Q: What does r²SCAN+rVV10 give for NF₃ on Si(100)-(2×1) with each dimer atom capped by a single Cl (molecular adsorbate, areal density 0.85 nm⁻²) (remark: not checked against measurements; at best metastable, as a reacted form is lower in r2SCAN+rVV10)?
A: The adsorption energy, defined as E(adsorbate/surface) − E(surface) − E(free adsorbate) is -0.16 eV.

Q: What does CCSD(T)//ωB97X-D3(BJ) give for the gas-phase dissociative ionization e⁻ + SnH2(AsH3) → SnH2 + AsH3⁺ + 2 e⁻ (remark: not checked against measurements)?
A: The thermochemical onset at 0 K is 10.16 eV.

Q: What does HSE06 hybrid DFT give for C(Hf) in monoclinic hafnium oxide (uncharged defect, carbon relaxed away from the ideal site, effectively an interstitial with an adjacent vacancy)?
A: The d(C–O) for the 2 closest O neighboring C or its starting site is 1.27 Å, the k_stretch(C–O) for the 2 nearest O neighbouring C or its starting site is 40.3 eV/Å², the C–O distance for the 3rd nearest O atom among the neighbors of C and of its initial site is 1.30 Å, the radial force constant for the 3rd shortest C–O contact (counting O atoms neighbouring C or its unrelaxed site) is 31.6 eV/Å², the distance r(C–O) to the 4th nearest O (counting atoms neighbouring C or its site before relaxation) is 2.54 Å and the longitudinal spring constant between carbon and its 4th nearest oxygen atom among the neighbors of its relaxed and initial positions is -0.4 eV/Å².

Q: What does r²SCAN on r²SCAN+rVV10 geometries give for a Ga atom (bonded to 3 C, and to O of the surface) of intact adsorbed GaEt3 on Ru(0001)-(2×2) with 0.25 ML of O in hcp sites (surface coverage 0.99 nm⁻²) (remark: at best metastable, as a reacted form is lower)?
A: The Ga Bader charge (ground state) is 1.31 e, the net Bader charge of the core-ionized gallium atom, core-hole charge included is 1.57 e and the core-hole-induced increase in the adsorbate's Bader electron count (overestimates CT) is 0.42.

Q: What does HSE06 hybrid DFT give for V_O with added N near the a-SiO₂/a-InGaZnO₄ interface (2.2 angstroms inside the InGaZnO₄ (amorphous) from interface 1) (remark: one site in one model; a metastable level; a nearby site is lower; a lower state of another sort isn't counted; includes a wider rearrangement of the stack; this method missed its lab check)?
A: The E(+3/+2) − E_V, with E_V of amorphous InGaZnO₄ is 1.31 eV.

Q: What does ωB97M(2) with measured sublimation enthalpies give for the reaction MoO2Br2(g) + H2O(g) → Mo(s) + 3/2 O2(g) + 2 HBr(g) (remark: the same calculation in ωB97M-V missed its lab check)?
A: The heat of reaction at 298 K (ΔH) is 7.38 eV.

Q: What does HSE06 ΔSCF on r²SCAN+rVV10 geometries give for a C atom (in C2H7Si; bonded to 3 H and Si; one of 2 alike) of the adsorbed product of the step O-SiMe2(NMe2)* → O-SiHMe2* + MeN=CH2 (earlier: SiMe2(NMe2)2 binds at O-H and loses NMe2 as HNMe2) on (101) surface of α-cristobalite SiO₂ with a single-silanol density of 4.9 nm⁻² (surface coverage 0.61 nm⁻²) (remark: not checked against measurements; the product may have lower forms)?
A: The C 1s core-electron binding energy shift (ΔCEBE) from C with 3 H and one Si as bonded neighbors in an isolated Me2Si(NMe2)2 molecule is 0.31 eV.

Task: estimate the HSE06 hybrid DFT result for Cr(Ga) in InGaZnO₄ (IGZO) (space group P2/m, monoclinic) (Ga and Zn ordered in rows, charge +1, spin 1, about Cs symmetry, nucleus: In with 6 O at 2.16 to 2.27 Å, 3.61 Å from the atom with the most spin) (remark: the isotropic part lacks core polarization).
Answer: principal ¹¹⁵In hyperfine coupling constant of smallest magnitude 12.8 MHz, intermediate-magnitude principal value of the ¹¹⁵In hyperfine tensor 13.0 MHz and largest-magnitude principal component of the indium-115 hyperfine interaction 16.7 MHz

Q: What does ωB97M-V//ωB97X-D3(BJ) give for the fragmentation of gas-phase BCl₂(OH)⁺ to OH⁺ and neutral BCl₂ (remark: not checked against measurements)?
A: The ΔE of dissociation at 0 K is 8.13 eV.

Q: What does DFT (PBEsol) give for Ni(Al) in Al₃Sc (scandium trialuminide) (space group Pm-3m, cubic) (remark: not checked against measurements)?
A: The formation energy above that of the most favorable Ni site, at the Al-rich extreme where the formation energy of a native defect falls to zero is 0.38 eV, the formation energy above that of the most favorable Ni site, at the Sc-rich extreme where the formation energy of a native defect falls to zero is 0.00 eV and the ΔE_f relative to the most stable Ni site (midpoint chemical potentials) is 0.00 eV.

Task: estimate the PBEsol ΔSCF on r²SCAN+rVV10 geometries result for a C atom (bonded to 3 H and C, and to Ti of the surface) of intact adsorbed C2H6 on TiSi₂(001) (Strukturbericht C54, clean surface) (surface coverage 0.64 nm⁻²) (remark: its lab check passed, but had no case like this; the thin slab distorts; the surface is metastable, as it has a lower form).
Answer: C 1s core-level binding energy relative to E_F (calibrated against one experimental peak) 285.29 eV

Task: estimate the r²SCAN+rVV10 result for B₂H₆ on non-crystalline Al₂O₃ with 7.2 F per nm² (molecular adsorbate, areal density 0.90 nm⁻²) (remark: not checked against measurements; one small patch, and a learned potential made the glass; the surface is metastable, as it has a lower form).
Answer: adsorption energy, defined as E(adsorbate/surface) − E(surface) − E(free adsorbate) -0.57 eV

Task: estimate the r²SCAN + harmonic transition-state theory result for an As dangling bond (back-bonded to two Ga) near the Al₂O₃/As-terminated GaAs(001) interface (0.7 Å into the GaAs from interface 1, the upper As-terminated (001) face of GaAs against Al2O3, total charge +1, reaction: As-H + H in a bond of the channel → bare As + H2) (remark: one path at one site in one model; the bonds that change differ from those named; an end point may not be fully relaxed; a higher saddle may be missing; more than one step, with one saddle converged; the path dips below its start; the reactants have a lower arrangement; only H's modes are counted, with one too many at the saddle; no tunnelling; not checked against measurements).
Answer: ratio of forward rate constants for H and D, k_f(H)/k_f(D), at 125 °C 1.0 and ratio of forward rate constants for H and D, k_f(H)/k_f(D), at 400 °C 1.0

Task: estimate the r²SCAN+rVV10 result for a surface W atom (bonded to 10 W, and to Si and Cl of the adsorbate; 0.1 Å above the adsorbate-free surface's top heavy atom; one of 2 alike) beside reacted SiHCl3 (split into Cl2HSi (on W) and Cl (on W)) on clean W(110) (surface coverage 0.88 nm⁻²) (remark: other products may be lower).
Answer: d_min(W–W) 2.72 Å, longest W–W bond length 3.23 Å, W–Si(ads) bond length 2.49 Å and W–Cl(ads) bond length 2.59 Å

Q: What does LAK on r²SCAN geometries give for a Zn atom (bonded to 4 O; 2.07 Å from the defect) at an O vacancy (charge +2; the missing O was bonded to 3 In and 1 Zn; nearest metals Zn at 2.1 Å, In at 2.4 Å, In at 2.6 Å, In at 2.7 Å and Zn at 2.8 Å) in a-In-Zn-O (cation ratio In:Zn = 1:1) (remark: such values missed their lab check; a learned potential made the glass)?
A: The ⁶⁷Zn quadrupole coupling C_Q (eQV_zz/h) is 19.8 MHz.

Task: estimate the HSE06 on r²SCAN geometries result for 4H-SiC (P63mc) with Ga on 6.25% of the C sites (3.0×10²¹ cm⁻³) (periodic array of neutral dopants, site beside 4 Si (hexagonal), at the undoped r2SCAN lattice, site symmetry 3m, no spin-orbit coupling) (remark: not checked against measurements; another form is close in energy, and other methods may prefer it; the valence band edge is ill-defined).
Answer: calculated mean energy of the lowest minority-spin impurity band in the gap (above the valence band edge) 0.31 eV, calculated bottom of the lowest minority-spin impurity band in the gap (above the valence band edge) -0.49 eV, calculated top of the lowest minority-spin impurity band in the gap (above the valence band edge) 0.79 eV, filling of the lowest minority-spin impurity-derived band between the VBM and CBM 100 %, share on Ga of the lowest minority-spin impurity band in the gap 29 % and contribution from atoms neighbouring the Ga impurity to the lowest-lying minority-spin defect band in the gap 32 %

Q: What does r²SCAN-D4//ωB97X-D3(BJ) give for the gas-phase dissociative ionization e⁻ + CH2Cl2 → CHCl2 + H⁺ + 2 e⁻?
A: The thermochemical onset at 0 K is 17.41 eV.

Task: estimate the a collision-limit estimate on PBE0-D3(BJ) result for the gas-phase reaction CoCl2(tmeda) → CoCl2 + tmeda (tmeda: tetramethylethylenediamine) (remark: not checked against measurements).
Answer: common logarithm of an upper bound on the high-pressure-limit rate constant in s⁻¹ at 200 °C -4.5, common logarithm of an upper bound on the high-pressure-limit rate constant in s⁻¹ at 300 °C -0.5 and common logarithm of an upper bound on the high-pressure-limit rate constant in s⁻¹ at 400 °C 2.3

Q: What does r2SCAN meta-GGA give for the Oᵢ–Oᵢ pair in monoclinic zirconia (space group P2₁/c, monoclinic) (charge -2, atom: O with 1 O at 1.44 Å and 4 Zr at 2.09 to 2.74 Å, part of the defect)?
A: The net Bader charge on O in the ground state is -0.68 e.

Q: What does RPBE//r²SCAN+rVV10 give for the reaction Cl* + H* → HCl(g) (recombinative desorption) at the two atoms of one dimer (Ge-Cl and Ge-H) on otherwise H-covered Ge(001)-2×1 (2.56 nm² cell) (remark: r2SCAN+rVV10 missed its lab check on barriers; a lower path may exist; no saddle was found)?
A: The energy barrier is 1.44 eV.

Task: estimate the PBE0-D3(BJ) result for gaseous ScCp2(NiPr2).
Answer: dipole moment 0.22 D, HOMO energy, E_HOMO -4.97 eV, calculated HOMO–LUMO gap 3.80 eV, E_ZPVE 950.7 kJ/mol, standard molar entropy at 298 K 584 J/(mol K) and strongest infrared absorption peak, harmonic wavenumber 802 cm⁻¹

Q: What does HSE06 ΔSCF on r²SCAN+rVV10 geometries give for a C atom (bonded to 3 H and N; one of 8 alike) of gaseous tetrakis(dimethylamido)molybdenum (Mo(NMe2)4) (isolated molecule) (remark: its lab check passed, but lacked some of these elements)?
A: The C 1s ionization potential (IP, relative to vacuum, aligned to one experimental line) is 290.63 eV and the C 1s chemical shift referenced to the carbon atom bonded to 4 H in the free CH₄ molecule is -0.21 eV.

Q: What does r²SCAN + defect scattering theory give for S(Rh) in Rh (rhodium) (space group Fm-3m, cubic)?
A: The specific residual resistivity (dilute limit) is 4.24 μΩ cm per at.%.

Q: What does scalar-relativistic Hartree-Fock give for a two-atom system of uncharged Co and Hf in free space (b = 0 trajectory on the lowest electronic state found, as a function of relative translational energy) (remark: not checked against measurements; lacks spin-orbit coupling, which matters here)?
A: The distance of closest approach r_0 at E = 10 eV is 1.625 Å, the distance of closest approach r_0 at E = 30 eV is 1.304 Å and the distance of closest approach r_0 at E = 100 eV is 1.049 Å.